Calculated properties

Formula	Functional	Remark	Valence offset (film less substrate) [eV]	Conduction offset (film less substrate) [eV]
tetragonal silver indium sulfide (110) covered by tetragonal InGaP2 (100) [zincblende (110)]	r2SCAN+rVV10 with HSE06 band edges	not checked against measurements	0.50	0.82
orthorhombic AlInN2 (010) [wurtzite (10-10)] covered by trigonal silica (10-10)	r2SCAN+rVV10 with HSE06 band edges	-	-2.37	2.98